Simulation summary

ScZr2Ni3 [P4/mmm] by r2SCAN → first-neighbor distance r(Zr–Ni) 2.72 angstrom, first-neighbor distance r(Sc–Ni) 2.79 angstrom
Na2Pb3USe6 [C2/m] by r2SCAN+rVV10 → first-neighbor distance r(U–Se) 2.83 angstrom, first-neighbor distance r(Pb–Se) 2.98 angstrom, first-neighbor distance r(Na–Se) 3.00 angstrom
Ti3Rh [Cmcm] by r2SCAN → minimum Ti–Ti interatomic distance 2.66 angstrom, first-neighbor distance r(Ti–Rh) 2.70 angstrom
Ti2Nb4C3As3 [C2/c] by r2SCAN → first-neighbor distance r(Ti–C) 2.18 angstrom, first-neighbor distance r(Nb–C) 2.21 angstrom, first-neighbor distance r(Ti–As) 2.60 angstrom